DFT results

formula, system, method, remark, result
a-SiO₂ (4.1 OH/nm²), "reaction Ru(PhEt)(Et-chd) → Ru(PhEt)* + Et-chd (Ru(PhEt)(Et-chd) = (1-ethyl-1,4-cyclohexadiene)(ethylbenzene)ruthenium) at a full inhibitor layer of acetic acid (bound by AcOH + OH* → C2H3O2* + H2O; 3.4 per nm²), less one molecule per cell,, surface cell area 1.45 nm²", r2SCAN+rVV10, "not checked against measurements; crowded by its periodic images; from a constrained structure, not a true saddle; one patch of a glass that a learned potential made; the constraint may raise the top; the slab has a lower form; the true top may be higher", activation barrier (from the adsorbed state) 2.58 eV
self-trapped holes (a peroxide at charge +2) in amorphous In-Ga oxide (In:Ga = 1:1), "on atoms within a few Å of an O site at the top of the valence band, originally bonded to Ga at 1.85 Å, In at 2.06 Å, In at 2.16 Å", HSE06 (relaxed in HSE06), "a learned potential made the glass; not checked against measurements, and a related check on crystals missed; one site in one model", transition level below conduction band (+2/0) 1.67 eV; transition level below conduction band (+2/+1) 1.34 eV; transition level below conduction band (+1/0) 2.01 eV; transition level above valence band (+2/0) 1.15 eV; transition level above valence band (+2/+1) 1.49 eV; transition level above valence band (+1/0) 0.82 eV